Computed values

| compound | symmetry | system | functional | result |
|---|---|---|---|---|
| HfZrO4 | I-4m2 | -1.5% biaxial strain in the (001) plane | r2SCAN | energy difference ΔE with respect to the unstrained lattice 5.899 meV/atom; average in-plane stress (tensile positive) -4.327 GPa |
| LiAg$_{2}$SbS$_{4}$ | No. 82 | +1% uniaxial strain along [110] | PBEsol | energy difference ΔE with respect to the unstrained lattice 0.319 meV/atom; longitudinal stress in uniaxial tension (+) or compression (−) 0.450 GPa |
| Sn4TiS4Se6 | P3m1 | +2.25% biaxial strain in the (0001) plane, other dimensions held | LDA | energy difference ΔE with respect to the unstrained lattice 10.67 meV/atom; average in-plane stress (tensile positive) 3.153 GPa |
| CuGa3As2Te2 | P-4m2 | -0.5% biaxial strain in the (110) plane | r2SCAN | energy difference ΔE with respect to the unstrained lattice 0.387 meV/atom; average in-plane stress (tensile positive) -0.493 GPa |
| Cu$_{2}$HgSiSTe$_{2}$Se | No. 8 | +2.4% shear strain between [001] and [010] | r²SCAN+D4 | energy difference ΔE with respect to the unstrained lattice 1.169 meV/atom; τ 0.648 GPa |
| pyrite-type ZnO$_{2}$ | - | -0.5% biaxial strain in the (110) plane | r²SCAN+D4 | energy difference ΔE with respect to the unstrained lattice 0.417 meV/atom; average in-plane stress (tensile positive) -1.403 GPa |
| BeZn$_{3}$Te$_{4}$ | No. 215 | +3% biaxial strain in the (001) plane | MACE-MPA-0 (machine-learned potential) | energy difference ΔE with respect to the unstrained lattice 9.587 meV/atom; average in-plane stress (tensile positive) 1.800 GPa |
| CdCN2 | I-42d | +1.5% biaxial strain in the (100) plane | PET-OMAD-S+D3(BJ) (machine-learned potential) | energy difference ΔE with respect to the unstrained lattice 1.122 meV/atom; average in-plane stress (tensile positive) 0.802 GPa |
| Li$_{4}$HF$_{3}$ | No. 221 | +1.5% shear strain between [110] and [001] | LDA | energy difference ΔE with respect to the unstrained lattice 0.357 meV/atom; τ 0.966 GPa |
| BaAg$_{2}$Br$_{8}$ | No. 97 | -1% uniaxial strain along [110] | PBEsol | energy difference ΔE with respect to the unstrained lattice 0.230 meV/atom; longitudinal stress in uniaxial tension (+) or compression (−) -0.244 GPa |
| LiScSn2O6 | R3 | -2.4% uniaxial strain along [0001] | r²SCAN+rVV10 | energy difference ΔE with respect to the unstrained lattice 4.001 meV/atom; longitudinal stress in uniaxial tension (+) or compression (−) -4.656 GPa |
| RbScO$_{2}$ | No. 194 | +2% uniaxial strain along [1-100] | PET-OMAD-S (machine-learned potential) | energy difference ΔE with respect to the unstrained lattice 3.296 meV/atom; longitudinal stress in uniaxial tension (+) or compression (−) 3.637 GPa |
| V$_{4}$GaGe | No. 123 | +2% biaxial strain in the (001) plane, other dimensions held | SevenNet-l3i5 (machine-learned potential) | energy difference ΔE with respect to the unstrained lattice 11.02 meV/atom; average in-plane stress (tensile positive) 6.052 GPa |
| InGaPAs | No. 156 | +1.6% biaxial strain in the (10-10) plane | r2SCAN | energy difference ΔE with respect to the unstrained lattice 5.499 meV/atom; average in-plane stress (tensile positive) 2.225 GPa |
| LiGaSSe | No. 24 | -3% biaxial strain in the (010) plane, other dimensions held | r2SCAN | energy difference ΔE with respect to the unstrained lattice 12.89 meV/atom; average in-plane stress (tensile positive) -3.402 GPa |
| Si7C | P-4m2 | -0.8% biaxial strain in the (110) plane | PET-OMAD-S (machine-learned potential) | energy difference ΔE with respect to the unstrained lattice 1.124 meV/atom; average in-plane stress (tensile positive) -1.348 GPa |
| GaNbO$_{4}$ | No. 12 | +4.5% biaxial strain in the (010) plane | PBEsol | energy difference ΔE with respect to the unstrained lattice 39.77 meV/atom; average in-plane stress (tensile positive) 9.923 GPa |
| MgTa$_{2}$O$_{6}$ | No. 136 | -3% biaxial strain in the (001) plane | PET-OMat-S+D3(BJ) (machine-learned potential) | energy difference ΔE with respect to the unstrained lattice 22.74 meV/atom; average in-plane stress (tensile positive) -10.81 GPa |
| SrCa$_{2}$As$_{2}$ | No. 164 | +2.4% biaxial strain in the (0001) plane, other dimensions held | r²SCAN+D3(BJ)-ATM | energy difference ΔE with respect to the unstrained lattice 11.29 meV/atom; average in-plane stress (tensile positive) 2.381 GPa |
| BaCaBi$_{2}$O$_{4}$I$_{2}$ | No. 38 | +3% biaxial strain in the (001) plane | PBEsol | energy difference ΔE with respect to the unstrained lattice 13.33 meV/atom; average in-plane stress (tensile positive) 3.040 GPa |
| YScO$_{4}$ | No. 8 | -1% biaxial strain in the (010) plane | LDA | energy difference ΔE with respect to the unstrained lattice 1.514 meV/atom; average in-plane stress (tensile positive) -2.157 GPa |
| post-perovskite MgGeO$_{3}$ | - | +2.25% uniaxial strain along [010] | PET-OMat-S (machine-learned potential) | energy difference ΔE with respect to the unstrained lattice 4.317 meV/atom; longitudinal stress in uniaxial tension (+) or compression (−) 6.495 GPa |
| Ir$_{3}$Ga$_{2}$Al | No. 123 | +0.75% biaxial strain in the (001) plane | r2SCAN | energy difference ΔE with respect to the unstrained lattice 1.897 meV/atom; average in-plane stress (tensile positive) 2.652 GPa |
| LaCu$_{4}$In | No. 216 | -1% biaxial strain in the (001) plane | r²SCAN+D3(BJ) | energy difference ΔE with respect to the unstrained lattice 1.505 meV/atom; average in-plane stress (tensile positive) -1.507 GPa |
| Ga$_{2}$AlSb$_{3}$ | No. 119 | +1.2% uniaxial strain along [100] | PBEsol | energy difference ΔE with respect to the unstrained lattice 0.965 meV/atom; longitudinal stress in uniaxial tension (+) or compression (−) 0.929 GPa |
| In$_{3}$Al$_{2}$Sb$_{2}$As$_{3}$ | No. 160 | +1% uniaxial strain along [1-100] | r2SCAN | energy difference ΔE with respect to the unstrained lattice 0.661 meV/atom; longitudinal stress in uniaxial tension (+) or compression (−) 0.762 GPa |
| CaPdF6 | Fm-3m | +3% biaxial strain in the (111) plane | r2SCAN | energy difference ΔE with respect to the unstrained lattice 4.116 meV/atom; average in-plane stress (tensile positive) 1.256 GPa |
| GeSb2S2Te2 | R3m | +3.6% shear strain between [11-20] and [0001] | rVV10 | energy difference ΔE with respect to the unstrained lattice 2.663 meV/atom; τ 0.819 GPa |
| KTlTeSe$_{4}$ | No. 8 | +0.8% biaxial strain in the (001) plane | r2SCAN | energy difference ΔE with respect to the unstrained lattice 0.474 meV/atom; average in-plane stress (tensile positive) 0.302 GPa |
| In$_{3}$Ga$_{3}$P$_{4}$Sb$_{2}$ | No. 156 | +3% shear strain between [11-20] and [1-100] | r²SCAN+rVV10 | energy difference ΔE with respect to the unstrained lattice 2.715 meV/atom; τ 1.135 GPa |
| alpha-AgAlO$_{2}$ | - | +0.8% biaxial strain in the (10-10) plane | PBEsol | energy difference ΔE with respect to the unstrained lattice 1.834 meV/atom; average in-plane stress (tensile positive) 3.296 GPa |
| K$_{2}$Ba$_{2}$BiSb | No. 115 | -1.5% biaxial strain in the (100) plane | r2SCAN | energy difference ΔE with respect to the unstrained lattice 2.344 meV/atom; average in-plane stress (tensile positive) -0.530 GPa |